DFT results

* LaMnSbO6 [P312], neutral O interstitial, 27-atom cell: HSE06 computed widest band gap in the vicinity of the Fermi level 3.496 eV, computed HOMO-LUMO energy gap ΔE_HL 3.496 eV, cell spin magnetic moment 9 μ_B, maximum local spin moment 2.735 μ_B
* ordered PbS₀.₃₇₅Se₀.₁₂₅Te₀.₅ [R3̄m], Cd atom occupying a Pb lattice site (next to 2 S, 1 Se and 3 Te), 1 in 16: HSE06 computed widest band gap in the vicinity of the Fermi level 1.005 eV, computed HOMO-LUMO energy gap ΔE_HL 1.005 eV